DFT results

| formula | system | theory | remark | harmonic frequency ω [cm⁻¹] |
|---|---|---|---|---|
| bare silicon (001) surface with a 2×1 reconstruction | band of the antisymmetric Si-Cl stretch of Cl bonded to Si (one mode per cell) at the reacting site after the step SiH2Cl2(g) → SiHCl2* + H* (at the two atoms of one dimer (bare Ge and bare Ge)), 2.4 nm² cell | r²SCAN+rVV10 | the product may have lower forms | 569 |